Simulation summary

| Compound | Space group | System | Theory | Remark | Result |
|---|---|---|---|---|---|
| Cd3S2Te | P63mc | neutral Cd_Te center, 48-atom host supercell | HSE06 | doubtful: the moment doesn't fit the electron count, so bands are partly filled on this k-mesh | total spin moment per cell 1.5 Bohr magnetons; max. atomic spin moment m_s 0.134 Bohr magnetons |
| BaFeO6I | P312 | neutral I_i center, 27-atom host supercell | r²SCAN+rVV10 | not the ground state | total spin moment per cell 14 Bohr magnetons; max. atomic spin moment m_s 3.938 Bohr magnetons |
| Hf2CoNi3Si4 | P-4m2 | Bi_Si center (next to 2 Co, 2 Ni and 1 Si), 6.25% Bi doping | PBEsol | doubtful | total spin moment per cell 2.179 Bohr magnetons |
| RbH | Pm-3m | Ba_Rb center, site fraction 1/16 | HSE06 | doubtful | total spin moment per cell 0.250 Bohr magnetons; max. atomic spin moment m_s 0.034 Bohr magnetons |
| Ti3RuCu2 | P4/mmm | neutral Ru vacancy, 24-atom cell | HSE12 | doubtful | total spin moment per cell 10.12 Bohr magnetons |
| ZrTiGe2O8 | P2 | Al_Ge center (site 1 of 2), site fraction 1/4 | Hartree-Fock | - | total spin moment per cell 1 Bohr magnetons; max. atomic spin moment m_s 0.536 Bohr magnetons |
| reidite (ZrSiO4) | - | Li_Si center, site fraction 1/4 | mBJ | - | total spin moment per cell 3 Bohr magnetons; max. atomic spin moment m_s 0.748 Bohr magnetons |
| chalcopyrite MgGeP2 | - | Zr_Mg center, site fraction 1/10 | r²SCAN+D3(BJ)-ATM | - | total spin moment per cell 2 Bohr magnetons; max. atomic spin moment m_s 0.701 Bohr magnetons |
| BiRhF6 | R-3 | Ru_Rh center, site fraction 1/4 | PBEsol | - | total spin moment per cell 1 Bohr magnetons; max. atomic spin moment m_s 0.695 Bohr magnetons |
| In2Ga2Al3N7 | R3m | neutral V_Al center (site 1 of 3), 42-atom host supercell | r2SCAN | - | total spin moment per cell 3 Bohr magnetons; max. atomic spin moment m_s 0.607 Bohr magnetons |
| B2 ScIr | Pm-3m | neutral Sc-on-Ir antisite, 32-atom cell | LDA | - | total spin moment per cell 0.003 Bohr magnetons; max. atomic spin moment m_s 0.000 Bohr magnetons |
| Ba2OsInO6 | Fm-3m | Na_Ba center, site fraction 1/6 | PBEsol | not the ground state | total spin moment per cell 8 Bohr magnetons; max. atomic spin moment m_s 1.354 Bohr magnetons |
| palmierite-type Ba3Nb2O8 | R-3m | Au substituting for Nb, 1 in 4 | r²SCAN+rVV10 | - | total spin moment per cell 2 Bohr magnetons; max. atomic spin moment m_s 0.551 Bohr magnetons |
| In7FeSe8 | P3m1 | near pair | r²SCAN+rVV10 | - | total spin moment per cell 8 Bohr magnetons; max. atomic spin moment m_s 3.460 Bohr magnetons |
| NaHClBr | Cm | Te_Br center, site fraction 1/9 | PBEsol+SOC | doubtful: the moment doesn't fit the electron count, so bands are partly filled on this k-mesh | total spin moment per cell 0.876 Bohr magnetons; max. atomic spin moment m_s 0.352 Bohr magnetons; magnitude of the largest atomic orbital magnetic moment 0.010 Bohr magnetons |
| SrP4 | P21/c | neutral V_P center (3-fold site), 30-atom host supercell | PBEsol | - | total spin moment per cell 1 Bohr magnetons; max. atomic spin moment m_s 0.181 Bohr magnetons |